{"compound": "In2UCl6", "space_group": "P21/c", "method": "r2SCAN+U", "depth of the other spin channel's band edge below the valence band maximum [eV]": 0.19, "energy of the other spin channel's band edge above the conduction band minimum [eV]": 0.87}
{"compound": "Fe₃Li₄Ni₃O₁₆Sn₂", "space_group": "Cm", "method": "r2SCAN+U", "depth of the other spin channel's band edge below the valence band maximum [eV]": 0.57, "energy of the other spin channel's band edge above the conduction band minimum [eV]": 0.07}
{"compound": "BaIrO₆Te", "space_group": "P312", "method": "DFT-r2SCAN", "depth of the other spin channel's band edge below the valence band maximum [eV]": 0.22, "energy of the other spin channel's band edge above the conduction band minimum [eV]": 1.77}
{"compound": "Cl₆Eu₄O", "space_group": "P6₃mc", "method": "r2SCAN+rVV10", "depth of the other spin channel's band edge below the valence band maximum [eV]": 4.20, "energy of the other spin channel's band edge above the conduction band minimum [eV]": 0.44}
{"compound": "NpO₁₂Sc₆", "space_group": "R3̄", "method": "r2SCAN+U", "depth of the other spin channel's band edge below the valence band maximum [eV]": 0.06, "energy of the other spin channel's band edge above the conduction band minimum [eV]": 0.12}
{"compound": "AsCNaO₇V", "space_group": "P2₁", "method": "r2SCAN+U", "depth of the other spin channel's band edge below the valence band maximum [eV]": 0.74, "energy of the other spin channel's band edge above the conduction band minimum [eV]": 0.73}
{"compound": "Br₆KPbV", "space_group": "P3̄1c", "method": "r2SCAN+U+rVV10", "depth of the other spin channel's band edge below the valence band maximum [eV]": 0.38, "energy of the other spin channel's band edge above the conduction band minimum [eV]": 1.31}
{"compound": "B₂F₁₀HYb", "space_group": "P2₁/m", "method": "DFT-r2SCAN", "depth of the other spin channel's band edge below the valence band maximum [eV]": 0.73, "energy of the other spin channel's band edge above the conduction band minimum [eV]": 7.30}
{"compound": "F₁₁OV₃", "space_group": "P1", "method": "r2SCAN+U+rVV10", "depth of the other spin channel's band edge below the valence band maximum [eV]": 2.22, "energy of the other spin channel's band edge above the conduction band minimum [eV]": 0.32}
{"compound": "CuGe₄Lu₂O₁₂", "space_group": "P1̄", "method": "r2SCAN+U", "depth of the other spin channel's band edge below the valence band maximum [eV]": 0.13, "energy of the other spin channel's band edge above the conduction band minimum [eV]": 1.07}
{"compound": "Br₆KTaTl", "space_group": "P3̄1c", "method": "r2SCAN+rVV10", "depth of the other spin channel's band edge below the valence band maximum [eV]": 2.17, "energy of the other spin channel's band edge above the conduction band minimum [eV]": 0.42}
{"compound": "CoF₆SrZn", "space_group": "P3̄1c", "method": "r2SCAN+U", "depth of the other spin channel's band edge below the valence band maximum [eV]": 0.83, "energy of the other spin channel's band edge above the conduction band minimum [eV]": 0.19}
{"compound": "Mn5VCl12", "space_group": "C2/m", "method": "r2SCAN+U+rVV10", "depth of the other spin channel's band edge below the valence band maximum [eV]": 1.14, "energy of the other spin channel's band edge above the conduction band minimum [eV]": 0.39}
{"compound": "Tb3Fe5O12", "space_group": "Ia-3d", "method": "r2SCAN+U", "depth of the other spin channel's band edge below the valence band maximum [eV]": 0.12, "energy of the other spin channel's band edge above the conduction band minimum [eV]": 0.64}
{"compound": "Br₇In₃U", "space_group": "P1", "method": "r2SCAN+U", "depth of the other spin channel's band edge below the valence band maximum [eV]": 0.13, "energy of the other spin channel's band edge above the conduction band minimum [eV]": 1.08}
{"compound": "MoHC₂O₃Cl₆", "space_group": "P1̄", "method": "r2SCAN+U+rVV10", "depth of the other spin channel's band edge below the valence band maximum [eV]": 0.55, "energy of the other spin channel's band edge above the conduction band minimum [eV]": 0.10}
{"compound": "CoNiO₆Pu", "space_group": "P3̄1c", "method": "r2SCAN+U", "depth of the other spin channel's band edge below the valence band maximum [eV]": 0.48, "energy of the other spin channel's band edge above the conduction band minimum [eV]": 0.37}
{"compound": "Cd₃CuF₁₂Rb₄", "space_group": "I4/mmm", "method": "r2SCAN+U", "depth of the other spin channel's band edge below the valence band maximum [eV]": 0.37, "energy of the other spin channel's band edge above the conduction band minimum [eV]": 0.97}
{"compound": "F₆NaPuTl", "space_group": "P3̄1c", "method": "r2SCAN+U", "depth of the other spin channel's band edge below the valence band maximum [eV]": 0.62, "energy of the other spin channel's band edge above the conduction band minimum [eV]": 0.99}
{"compound": "EuI₃In", "space_group": "Cmcm", "method": "r2SCAN+rVV10", "depth of the other spin channel's band edge below the valence band maximum [eV]": 1.94, "energy of the other spin channel's band edge above the conduction band minimum [eV]": 0.25}
{"compound": "Br₄CrH", "space_group": "C2/c", "method": "r2SCAN+U+rVV10", "depth of the other spin channel's band edge below the valence band maximum [eV]": 0.20, "energy of the other spin channel's band edge above the conduction band minimum [eV]": 1.30}
{"compound": "BeF₆InV", "space_group": "P1", "method": "r2SCAN+U+rVV10", "depth of the other spin channel's band edge below the valence band maximum [eV]": 0.27, "energy of the other spin channel's band edge above the conduction band minimum [eV]": 1.27}
{"compound": "Fr2LiCr3F12", "space_group": "R-3m", "method": "r2SCAN+U", "depth of the other spin channel's band edge below the valence band maximum [eV]": 1.89, "energy of the other spin channel's band edge above the conduction band minimum [eV]": 1.01}
{"compound": "Ba₄Fe₃MoO₁₂", "space_group": "P4/mmm", "method": "r2SCAN+U", "depth of the other spin channel's band edge below the valence band maximum [eV]": 0.06, "energy of the other spin channel's band edge above the conduction band minimum [eV]": 1.04}
{"compound": "F₈Pb₂U", "space_group": "I4/mmm", "method": "r2SCAN+U", "depth of the other spin channel's band edge below the valence band maximum [eV]": 2.13, "energy of the other spin channel's band edge above the conduction band minimum [eV]": 1.12}
{"compound": "Cs2KFe(CN)6", "space_group": "P21/c", "method": "DFT-r2SCAN", "depth of the other spin channel's band edge below the valence band maximum [eV]": 0.60, "energy of the other spin channel's band edge above the conduction band minimum [eV]": 3.18}
{"compound": "CuPtF6", "space_group": "P-1", "method": "DFT-r2SCAN", "depth of the other spin channel's band edge below the valence band maximum [eV]": 0.47, "energy of the other spin channel's band edge above the conduction band minimum [eV]": 1.29}
{"compound": "Br₁₂V₂W", "space_group": "C2/m", "method": "r2SCAN+U+rVV10", "depth of the other spin channel's band edge below the valence band maximum [eV]": 0.35, "energy of the other spin channel's band edge above the conduction band minimum [eV]": 0.05}
{"compound": "Cr₅KSe₈", "space_group": "C2/m", "method": "DFT-r2SCAN", "depth of the other spin channel's band edge below the valence band maximum [eV]": 0.31, "energy of the other spin channel's band edge above the conduction band minimum [eV]": 0.68}
{"compound": "Co2FeSnO6", "space_group": "R3", "method": "r2SCAN+U", "depth of the other spin channel's band edge below the valence band maximum [eV]": 0.10, "energy of the other spin channel's band edge above the conduction band minimum [eV]": 0.44}
{"compound": "Rb6PuI8", "space_group": "R-3", "method": "r2SCAN+U", "depth of the other spin channel's band edge below the valence band maximum [eV]": 3.14, "energy of the other spin channel's band edge above the conduction band minimum [eV]": 0.11}
{"compound": "Mg₃₀MnO₃₂Sr", "space_group": "P4/mmm", "method": "r2SCAN+U", "depth of the other spin channel's band edge below the valence band maximum [eV]": 1.94, "energy of the other spin channel's band edge above the conduction band minimum [eV]": 0.07}